Calculations on the gas-phase formation of Rh(SiCl3)(PF3)2 and HCl from RhCl(PF3)2 and SiHCl3 by silylation with transition-state theory with Eckart tunneling on ωB97M-V//ωB97X-D3(BJ) (remark: not checked against measurements; overstated, as the saddle lies below the reactants) yield a log10(k∞/k_coll) at 100 °C of -5.2, a log10(k∞/k_coll) at 200 °C of -5.3, a log10(k∞/k_coll) at 300 °C of -5.4 and a log10(k∞/k_coll) at 400 °C of -5.4.

With transition-state theory with Eckart tunneling on ωB97M-V//ωB97X-D3(BJ), we obtain for the gas-phase protolysis Ru(MeCp)2 + HI → Ru(MeCp)I + MeCpH (MeCpH: 1-methylcyclopentadiene) (remark: this method missed its lab check on rates) a log10(k∞/k_coll) at 100 °C of -20.4, a log10(k∞/k_coll) at 200 °C of -16.2, a log10(k∞/k_coll) at 300 °C of -14.0 and a log10(k∞/k_coll) at 400 °C of -12.5.

With transition-state theory with Eckart tunneling on ωB97M-V//ωB97X-D3(BJ), we obtain for the gas-phase reaction Ta(CH3O)Cl4 + CH3OH → Ta(CH3O)2Cl3 + HCl (remark: this method missed its lab check on rates; overstated, as the saddle lies below the reactants) a log10(k∞/k_coll) at 100 °C of -3.8, a log10(k∞/k_coll) at 200 °C of -4.2, a log10(k∞/k_coll) at 300 °C of -4.4 and a log10(k∞/k_coll) at 400 °C of -4.5.